Simulation summary

| formula | space group | method | result |
|---|---|---|---|
| K₂Tl₄O₇ | P3̄1m | r²SCAN | calculated spin-orbit-corrected direct band-gap energy 0.41 eV |
| BaSn₂Bi | Cm | r²SCAN+rVV10 | Ba 5d partial density of states at the Fermi level per eV per Ba atom 0.33; Sn 5s partial density of states at the Fermi level per eV per Sn atom 0.050; Sn 5p partial density of states at the Fermi level per eV per Sn atom 0.37; Bi 6s partial density of states at the Fermi level per eV per Bi atom 0.036; Bi 6p partial density of states at the Fermi level per eV per Bi atom 0.53 |
| RbSc(SeO3)2 | P63mc | r²SCAN | second-order elastic constant C11 142 GPa; second-order elastic constant C12 46.9 GPa; second-order elastic constant C13 18.4 GPa; second-order elastic constant C33 26.4 GPa; second-order elastic constant C44 13.4 GPa |
| ZrPtGe | Pnma | r²SCAN | EFG V_zz (Zr) -3.86 ×10²¹ V/m²; electric field gradient asymmetry η at the zirconium nucleus 0.08; absolute value of the nuclear quadrupole coupling constant of zirconium 16.4 MHz; highest ν_NQR(Zr) 4.92 MHz; EFG V_zz (Ge) 5.33 ×10²¹ V/m²; electric field gradient asymmetry η at the germanium nucleus 0.01 |
| Cu2PdTe6 | P-31m | r²SCAN+rVV10 | d_NN(Cu–Te) 2.69 Å; d_NN(Pd–Te) 2.70 Å |
| La2NiRh4Ge3 | P-4m2 | r²SCAN | Rh 4d orbital occupancy per atom 8.4; occupied Rh 4d band centre relative to E_F -2.80 eV; Ge 4s orbital occupancy per atom 1.4; occupied Ge 4s band centre relative to E_F -9.27 eV; Ge 4p orbital occupancy per atom 2.8; occupied Ge 4p band centre relative to E_F -3.53 eV |
| LiTlBe₂Cl₆ | C2/c | r²SCAN+rVV10 | ΔE_hull 52 meV/atom; cohesive energy 3.63 eV atom⁻¹; mass per unit volume 3.06 g/cm³; formation energy with SOC -1.644 eV atom⁻¹ |
| C10H7ClN4 | P-1 | r²SCAN+rVV10 shifted to the HSE06 gap | absorption threshold for vertical transitions at α = 1 μm⁻¹ 3.98 eV; calculated absorption onset energy minus bandgap 0.00 eV; absorption threshold for vertical transitions at α = 10 μm⁻¹ 4.01 eV; direct optical absorption coefficient α at λ = 589 nm 0.00 per μm; ideal solar cell efficiency η (thickness L = 0.5 μm, direct absorption) 0.0 % |
| KBe₂InF₈ | C2/m | r²SCAN | calculated lowest direct bandgap 5.93 eV |
| Y₄In₅ | P6₃/mcm | r²SCAN | mean Bader basin volume V_Bader of Y 18.4 Å³; mean Bader basin volume V_Bader of In 33.2 Å³ |
| Sr₂CuRhO₅ | Cmc2₁ | HSE06 | calculated band gap 1.34 eV |
| FeGaIrO₆ | P3̄1c | r²SCAN+U shifted to the HSE06 gap | calculated absorption onset energy minus bandgap 0.01 eV; absorption threshold for vertical transitions at α = 10 μm⁻¹ 1.58 eV; direct optical absorption coefficient α at λ = 589 nm 43 per μm; ideal solar cell efficiency η (thickness L = 0.5 μm, direct absorption) 32.5 % |
| Cs₃Rb₂CeF₉ | P3̄m1 | r²SCAN | valence-band hole effective mass within the ab plane 38 mₑ |
| AuV2S4 | Imm2 | HSE06 | calculated lowest direct bandgap 1.21 eV; calculated E_g^SOC 0.81 eV |
| Ca₂LaNiPt₈ | R3̄m | r²SCAN | G 66.8 GPa; elastic modulus 176 GPa; Poisson's ratio σ 0.31; mass per unit volume 14 g/cm³; hydrostatic bulk modulus 157 GPa; universal anisotropy index A^U 0.23 |
| Ca₇CoN₆ | Pbcn | r²SCAN | hole effective mass along the c axis 3.5 mₑ; hole eff. mass (a direction) 26 mₑ |